formula & symmetry & case & method & result \\
\hline
monoclinic CaCu2Sn2 & C2/m, no. 12 & - & optB88-vdW & density of states within about 0.4 eV of the Fermi level 0.367 states/eV per atom \\
cubic ZrS2 & Fm-3m, no. 225 & - & LAK & median energy of the optical transitions 3.866 eV \\
rhombohedral NbSeSH & R3m, no. 160 & 2:2 superlattice & RPA@r²SCAN & formation energy -0.9 eV/atom \\
cubic Nb3S & Pm-3n, no. 223 & - & OFR2 & density of states within about 0.4 eV of the Fermi level 0.544 states/eV per atom \\